Calculations on monolayer GaS/Co(10-10) with r²SCAN+rVV10 yield a unrelaxed work of separation of 0.839 J/m², a spacing of 2.09 Å, a work function of the contact of 4.83 eV and a change of vacuum level on adding the sheet of -0.624 eV.
With r²SCAN+rVV10, we obtain for orthorhombic ScAlN2(100) [wurtzite (11-20)] on orthorhombic OsP2(001) a work of separation of 2.42 J/m², a shortest distance across of 1.73 Å and an interface dipole of -3.41 eV.
With r²SCAN, we obtain for a film of Cr on CdSe(10-10) an interface energy of 1.54 J/m².
With r²SCAN+rVV10, we obtain for CsCl-type HoHg(110) on fcc Cu(110), coincidence cell 2 a work of separation of 3.11 J/m², a shortest distance across of 2.69 Å and a contact potential of -0.742 eV.
With r²SCAN+rVV10, we obtain for P63/m Si3N4(10-10) on P63/mmc AgCoO2(0001) a work of separation of 1.64 J/m², a shortest distance across of 2.08 Å and an interface dipole of 1.97 eV.
Calculations on the trigonal BaMg2P2(0001)/trigonal Pr2O3(0001) heterojunction with r²SCAN+rVV10 with HSE06 band edges (remark: 4f levels left out) yield a valence offset (film less substrate) of 2.28 eV and a conduction offset (film less substrate) of -1.16 eV.
With r²SCAN+rVV10, we obtain for TiO2(100) (P42/mnm) on hexagonal BeO(11-20) a work of separation of 1.04 J/m², a shortest distance across of 1.58 Å and an interface dipole of 0.158 eV.
With r²SCAN+rVV10, we obtain for monolayer GaTe/Ru(0001) a unrelaxed work of separation of 1.40 J/m², a spacing of 2.45 Å, a work function of the contact of 5.14 eV and a change of vacuum level on adding the sheet of -0.855 eV.
With r²SCAN+rVV10, we obtain for orthorhombic PtO2(100) on orthorhombic Ba3P4(100) a work of separation of 2.90 J/m², a shortest distance across of 1.61 Å and an interface dipole of 2.93 eV.
Calculations on monoclinic BaBiO3(111) on rhombohedral RbErS2(10-14) with r²SCAN+rVV10 yield a work of separation of 1.03 J/m², a shortest distance across of 1.68 Å and an interface dipole of 0.00749 eV.
With r²SCAN+rVV10 with HSE06 band edges, we obtain for I-42d MgGeP2(101) on F-43m ZnSe(110), fit 2 a valence offset (film less substrate) of 0.234 eV and a conduction offset (film less substrate) of -0.0219 eV.
With r²SCAN+rVV10 with HSE06 band edges, we obtain for the hexagonal Ta3AlC2(0001)/rhombohedral AlF3(0001) contact (remark: this method failed a lab check: a barrier's change between two metals on one substrate) an electron barrier of 2.47 eV and a hole barrier of 8.27 eV.
With r²SCAN+rVV10, we obtain for tetragonal Ta5Ge3(110) on fcc Cu(110) a work of separation of 4.14 J/m², a shortest distance across of 2.37 Å and a contact potential of -0.447 eV.
With r²SCAN+rVV10, we obtain for hexagonal SrAgP(0001) on rhombohedral ZnGeO3(0001) a work of separation of 1.28 J/m², a shortest distance across of 2.35 Å and an interface dipole of -0.888 eV.
Calculations on the β-(InxGa1−x)2O3 (x = 0.25)/β-Al0.25In0.25Ga1.5O3 heterojunction on β-In0.5Ga1.5O3(001) with a dielectric-dependent hybrid + SOC (remark: this method failed a lab check: barrier for holes) yield a hole barrier from the first layer into the second of 0.00793 eV.
Calculations on fcc Co(110) on rhombohedral SrZrN2(10-14), coincidence cell 2 with r²SCAN+rVV10 (remark: this method failed a lab check: work of separation) yield a work of separation of 2.73 J/m².